{"compound": "Sc2InGaO6", "space_group": "R3, rhombohedral", "system": "(0001) in-plane biaxial strain of +0.5%", "method": "LDA", "energy relative to the unstrained cell [meV/atom]": 0.642, "mean in-plane stress, positive in tension [GPa]": 1.837}